r2SCAN gives Pd12AuIn3 (space group P4/mmm) an ω_p of 4.01 eV, a Fermi velocity v_F (rms) of 3.80 ×10⁵ m/s, a figure of merit ρ_0λ of 14.6 ×10⁻¹⁶ Ω m², a minimum unscreened plasma frequency of 3.59 eV, a maximum plasma frequency of 4.20 eV and a resistivity scaling figure of merit ρλ for the best axis of 13.4 ×10⁻¹⁶ Ω m².
r2SCAN gives tetragonal HfVGe (hafnium vanadium germanide) (space group I4/mmm) an ω_p of 3.24 eV, a Fermi velocity v_F (rms) of 4.52 ×10⁵ m/s, a figure of merit ρ_0λ of 22.3 ×10⁻¹⁶ Ω m², a minimum unscreened plasma frequency of 1.46 eV, a maximum plasma frequency of 3.83 eV and a resistivity scaling figure of merit ρλ for the best axis of 16.4 ×10⁻¹⁶ Ω m².
r2SCAN predicts that orthorhombic VW3B4 (vanadium tungsten boride) (space group Pmm2) has an ω_p of 6.24 eV, a Fermi velocity v_F (rms) of 6.10 ×10⁵ m/s, a figure of merit ρ_0λ of 8.42 ×10⁻¹⁶ Ω m², a minimum unscreened plasma frequency of 5.70 eV, a maximum plasma frequency of 6.84 eV and a resistivity scaling figure of merit ρλ for the best axis of 6.67 ×10⁻¹⁶ Ω m².
r²SCAN+rVV10 predicts that tetragonal BaAg2Bi2 intermetallic (space group I4/mmm) has an ω_p of 3.04 eV, a Fermi velocity v_F (rms) of 4.80 ×10⁵ m/s, a figure of merit ρ_0λ of 28.7 ×10⁻¹⁶ Ω m², a minimum unscreened plasma frequency of 2.79 eV, a maximum plasma frequency of 3.16 eV and a resistivity scaling figure of merit ρλ for the best axis of 28.5 ×10⁻¹⁶ Ω m².
r2SCAN gives tetragonal RuAl2 intermetallic (space group I4/mmm) an ω_p of 0.59 eV, a Fermi velocity v_F (rms) of 2.42 ×10⁵ m/s, a figure of merit ρ_0λ of 400 ×10⁻¹⁶ Ω m², a minimum unscreened plasma frequency of 0.53 eV, a maximum plasma frequency of 0.70 eV and a resistivity scaling figure of merit ρλ for the best axis of 323 ×10⁻¹⁶ Ω m².
r2SCAN gives SrAg3Ge2 (space group C2/m) an ω_p of 3.95 eV, a Fermi velocity v_F (rms) of 5.13 ×10⁵ m/s, a figure of merit ρ_0λ of 17.5 ×10⁻¹⁶ Ω m², a minimum unscreened plasma frequency of 3.10 eV, a maximum plasma frequency of 4.74 eV and a resistivity scaling figure of merit ρλ for the best axis of 12.5 ×10⁻¹⁶ Ω m².
r2SCAN predicts that tetragonal Y2ScIn intermetallic (space group P4/mmm) has an ω_p of 2.63 eV, a Fermi velocity v_F (rms) of 2.98 ×10⁵ m/s, a figure of merit ρ_0λ of 24.6 ×10⁻¹⁶ Ω m², a minimum unscreened plasma frequency of 2.57 eV, a maximum plasma frequency of 2.74 eV and a resistivity scaling figure of merit ρλ for the best axis of 22.5 ×10⁻¹⁶ Ω m².
r2SCAN gives Ca5Au2Ga (space group I4/mcm) an ω_p of 2.47 eV, a Fermi velocity v_F (rms) of 3.37 ×10⁵ m/s, a figure of merit ρ_0λ of 29.0 ×10⁻¹⁶ Ω m², a minimum unscreened plasma frequency of 2.39 eV, a maximum plasma frequency of 2.51 eV and a resistivity scaling figure of merit ρλ for the best axis of 27.8 ×10⁻¹⁶ Ω m².
r2SCAN gives tetragonal RhIrO4 (rhodium iridium oxide) (space group I41md) an ω_p of 3.24 eV, a Fermi velocity v_F (rms) of 2.80 ×10⁵ m/s, a figure of merit ρ_0λ of 14.0 ×10⁻¹⁶ Ω m², a minimum unscreened plasma frequency of 2.93 eV, a maximum plasma frequency of 3.39 eV and a resistivity scaling figure of merit ρλ for the best axis of 13.3 ×10⁻¹⁶ Ω m².
r2SCAN predicts that orthorhombic Sc2GeP (space group Cmcm) has an ω_p of 3.00 eV, a Fermi velocity v_F (rms) of 4.59 ×10⁵ m/s, a figure of merit ρ_0λ of 26.6 ×10⁻¹⁶ Ω m², a minimum unscreened plasma frequency of 2.27 eV, a maximum plasma frequency of 3.95 eV and a resistivity scaling figure of merit ρλ for the best axis of 14.6 ×10⁻¹⁶ Ω m².
r2SCAN predicts that LaAl (space group Pbcm) has an ω_p of 1.66 eV, a Fermi velocity v_F (rms) of 3.14 ×10⁵ m/s, a figure of merit ρ_0λ of 60.4 ×10⁻¹⁶ Ω m², a minimum unscreened plasma frequency of 1.45 eV, a maximum plasma frequency of 2.00 eV and a resistivity scaling figure of merit ρλ for the best axis of 46.4 ×10⁻¹⁶ Ω m².
r2SCAN gives Zr4Co2Ga5 (space group P2/m) an ω_p of 2.60 eV, a Fermi velocity v_F (rms) of 3.20 ×10⁵ m/s, a figure of merit ρ_0λ of 24.9 ×10⁻¹⁶ Ω m², a minimum unscreened plasma frequency of 1.80 eV, a maximum plasma frequency of 3.55 eV and a resistivity scaling figure of merit ρλ for the best axis of 14.1 ×10⁻¹⁶ Ω m².
r2SCAN gives orthorhombic W2IrB2 (tungsten iridium boride) (space group Immm) an ω_p of 4.75 eV, a Fermi velocity v_F (rms) of 5.19 ×10⁵ m/s, a figure of merit ρ_0λ of 12.1 ×10⁻¹⁶ Ω m², a minimum unscreened plasma frequency of 3.83 eV, a maximum plasma frequency of 5.83 eV and a resistivity scaling figure of merit ρλ for the best axis of 8.06 ×10⁻¹⁶ Ω m².
r2SCAN predicts that orthorhombic LaIr3Si2 (lanthanum iridium silicide) (space group Imma) has an ω_p of 3.36 eV, a Fermi velocity v_F (rms) of 5.92 ×10⁵ m/s, a figure of merit ρ_0λ of 27.6 ×10⁻¹⁶ Ω m², a minimum unscreened plasma frequency of 2.45 eV, a maximum plasma frequency of 4.66 eV and a resistivity scaling figure of merit ρλ for the best axis of 16.6 ×10⁻¹⁶ Ω m².
r2SCAN gives La2CoPd (space group Amm2) an ω_p of 2.41 eV, a Fermi velocity v_F (rms) of 3.31 ×10⁵ m/s, a figure of merit ρ_0λ of 30.1 ×10⁻¹⁶ Ω m², a minimum unscreened plasma frequency of 2.15 eV, a maximum plasma frequency of 2.57 eV and a resistivity scaling figure of merit ρλ for the best axis of 27.5 ×10⁻¹⁶ Ω m².
r2SCAN predicts that cubic CaIrAs (calcium iridium arsenide) (space group P213) has an ω_p of 2.68 eV, a Fermi velocity v_F (rms) of 5.42 ×10⁵ m/s and a figure of merit ρ_0λ of 37.4 ×10⁻¹⁶ Ω m².
r2SCAN gives monoclinic Mg4Ag2Au3 intermetallic (space group C2/m) an ω_p of 7.49 eV, a Fermi velocity v_F (rms) of 11.8 ×10⁵ m/s, a figure of merit ρ_0λ of 10.7 ×10⁻¹⁶ Ω m², a minimum unscreened plasma frequency of 7.11 eV, a maximum plasma frequency of 7.70 eV and a resistivity scaling figure of merit ρλ for the best axis of 10.2 ×10⁻¹⁶ Ω m².
r2SCAN predicts that tetragonal Ca3Ag2Zn intermetallic (space group P4/mmm) has an ω_p of 5.96 eV, a Fermi velocity v_F (rms) of 6.46 ×10⁵ m/s, a figure of merit ρ_0λ of 10.4 ×10⁻¹⁶ Ω m², a minimum unscreened plasma frequency of 5.85 eV, a maximum plasma frequency of 6.19 eV and a resistivity scaling figure of merit ρλ for the best axis of 10.1 ×10⁻¹⁶ Ω m².
r2SCAN gives orthorhombic Sc5In2Ga2 intermetallic (space group Cmce) an ω_p of 1.79 eV, a Fermi velocity v_F (rms) of 1.85 ×10⁵ m/s, a figure of merit ρ_0λ of 32.1 ×10⁻¹⁶ Ω m², a minimum unscreened plasma frequency of 1.56 eV, a maximum plasma frequency of 1.92 eV and a resistivity scaling figure of merit ρλ for the best axis of 27.9 ×10⁻¹⁶ Ω m².
r²SCAN+rVV10 gives monoclinic Co2VTe6 (cobalt vanadium telluride) (space group C2/m) an ω_p of 1.60 eV, a Fermi velocity v_F (rms) of 2.50 ×10⁵ m/s, a figure of merit ρ_0λ of 55.3 ×10⁻¹⁶ Ω m², a minimum unscreened plasma frequency of 1.46 eV, a maximum plasma frequency of 1.79 eV and a resistivity scaling figure of merit ρλ for the best axis of 47.9 ×10⁻¹⁶ Ω m².
r2SCAN predicts that tetragonal ScCu2Ge2 (scandium copper germanide) (space group I4/mmm) has an ω_p of 4.34 eV, a Fermi velocity v_F (rms) of 7.44 ×10⁵ m/s, a figure of merit ρ_0λ of 20.1 ×10⁻¹⁶ Ω m², a minimum unscreened plasma frequency of 3.83 eV, a maximum plasma frequency of 4.57 eV and a resistivity scaling figure of merit ρλ for the best axis of 19.2 ×10⁻¹⁶ Ω m².
r2SCAN predicts that tetragonal Hf2Rh intermetallic (space group I4/mmm) has an ω_p of 4.39 eV, a Fermi velocity v_F (rms) of 4.48 ×10⁵ m/s, a figure of merit ρ_0λ of 12.4 ×10⁻¹⁶ Ω m², a minimum unscreened plasma frequency of 3.89 eV, a maximum plasma frequency of 4.61 eV and a resistivity scaling figure of merit ρλ for the best axis of 11.2 ×10⁻¹⁶ Ω m².
r2SCAN predicts that PdAuZn (space group Cm) has an ω_p of 6.49 eV, a Fermi velocity v_F (rms) of 10.9 ×10⁵ m/s, a figure of merit ρ_0λ of 13.0 ×10⁻¹⁶ Ω m², a minimum unscreened plasma frequency of 4.56 eV, a maximum plasma frequency of 8.16 eV and a resistivity scaling figure of merit ρλ for the best axis of 8.53 ×10⁻¹⁶ Ω m².
r2SCAN gives hexagonal Mo2FeCo3 intermetallic (space group P63/mmc) an ω_p of 2.99 eV, a Fermi velocity v_F (rms) of 1.98 ×10⁵ m/s, a figure of merit ρ_0λ of 12.4 ×10⁻¹⁶ Ω m², a minimum unscreened plasma frequency of 2.97 eV, a maximum plasma frequency of 2.99 eV and a resistivity scaling figure of merit ρλ for the best axis of 11.8 ×10⁻¹⁶ Ω m².